First-principles data

## CsAgYBr5 (C2/c, no. 15)
r2SCAN+rVV10 results
conduction-band effective mass at 14° from the normal to the (001) plane: 0.45 m_0
electron effective mass along [010]: 0.71 m_0
me* (14° from [100]): 1.1 m_0

## CsAgF2 (Cmcm, no. 63)
DFT-r2SCAN results
electron effective mass along [001]: 0.56 m_0
electron effective mass along [010]: 0.57 m_0
me*[100]: 0.61 m_0

## Fr(NH3)NH2 (Pnma, no. 62)
DFT-r2SCAN results
electron effective mass along [010]: 0.35 m_0
me*[100]: 0.37 m_0
electron effective mass along [001]: 0.40 m_0

## KCaZnBr5 (C2/c)
r2SCAN+rVV10 results
electron effective mass along [010]: 0.40 m_0
me* (3° from [101]): 0.41 m_0
me* (8° from [10−1]): 0.46 m_0

## KAg2CrCl6 (R3, no. 146)
r2SCAN+U+rVV10 results
electron mass m* in the basal (ab) plane: 8.7 m_0
electron effective mass along [001]: 27 m_0

## SrTaF7 (P2_1/m, no. 11)
DFT-r2SCAN results
electron effective mass along [001]: 8.2 m_0
electron effective mass along [010]: 17 m_0

## K2DyTmS4 (P2/m, no. 10)
r2SCAN+rVV10 results
electron effective mass along [010]: 0.50 m_0
me* (3° from [100]): 0.51 m_0
conduction-band effective mass at 3° from the normal to the (001) plane: 0.73 m_0

## C14H10ClNO2 (Cc, no. 9)
r2SCAN+rVV10 results
effective mass of conduction electrons along a direction inclined 3° to the reciprocal lattice vector a*: 6.2 m_0
effective electron mass at 3° to the c direction: 35 m_0

## BaGa2Se4 (Cccm, no. 66)
r2SCAN+rVV10 results
me*[100]: 0.35 m_0
electron effective mass along [001]: 0.38 m_0
electron effective mass along [010]: 0.41 m_0

## Li3PaNp3S8 (R-3m, no. 166)
DFT-r2SCAN results
electron mass m* in the basal (ab) plane: 0.66 m_0
electron effective mass along [001]: 0.90 m_0

## C5H9NO2 (P2_12_12_1, no. 19)
r2SCAN+rVV10 results
me*[100]: 3.1 m_0
electron effective mass along [010]: 3.9 m_0
electron effective mass along [001]: 44 m_0

## K3Ag3CdBr8 (R-3m, no. 166)
r2SCAN+rVV10 results
electron mass m* in the basal (ab) plane: 0.36 m_0
electron effective mass along [001]: 0.40 m_0

## C12H10N2O5Pb (Cc)
r2SCAN+rVV10 results
me* (4° from [10−1]): 3.8 m_0
conduction-band effective mass at 23° from the normal to the (001) plane: 16 m_0
electron effective mass along [010]: 19 m_0

## LaZrO2N (Pnma)
DFT-r2SCAN results
electron effective mass along [010]: 0.38 m_0
electron effective mass along [001]: 0.89 m_0
me*[100]: 0.93 m_0

## SrS3O10 (P2_1/c, no. 14)
DFT-r2SCAN results
me* (22° from [101]): 0.87 m_0
electron effective mass along [010]: 1.0 m_0
me* (7° from [10−1]): 1.0 m_0

## W2O3(PO4)2 (P2_1/m, no. 11)
DFT-r2SCAN results
electron effective mass along [010]: 3.7 m_0
me* (11° from [101]): 26 m_0